{"compound": "clean (0001) surface of β-Si₃N₄", "system": "Si atom (in C8H19N2Si; bonded to H and 2 N, and to N of the surface) of reacted SiH2(NHtBu)2 (split into C8H19N2Si (on N and Si), H (on Si) and 2 × H (on N)), adsorbed at a surface density of 0.67 × 10¹⁴ per cm²", "method": "r2SCAN ΔSCF on r2SCAN+rVV10 geometries", "remark": "its lab check passed, but had no case like this; the surface is metastable, as it has a lower form; other products may be lower", "Si 2p3/2 core-level binding energy (CLBE, from the surface's pre-adsorption vacuum level, aligned to one measured peak) [eV]": 107.11, "EB(Si 2p3/2) − EB(substrate Si 2p3/2) [eV]": 0.30, "Si 2p3/2 XPS shift due to initial-state effects, measured from the substrate's own peak [eV]": 0.31, "final-state term of ΔEB(Si 2p3/2) relative to the substrate peak [eV]": -0.01}
{"compound": "bare (100)-oriented silicon surface with asymmetric dimers in a primitive (2×2) pattern", "system": "surface Si atom (bonded to 3 Si, and to N of the adsorbate; 0.5 Å below the adsorbate-free surface's top heavy atom) beside intact adsorbed EtNH2, adsorbed at a surface density of 0.85 × 10¹⁴ per cm²", "method": "HSE06 ΔSCF on r2SCAN+rVV10 geometries", "Si 2p3/2 core-level binding energy (CLBE, from the surface's pre-adsorption vacuum level, aligned to one measured peak) [eV]": 105.03, "EB(Si 2p3/2) − EB(substrate Si 2p3/2) [eV]": 0.74}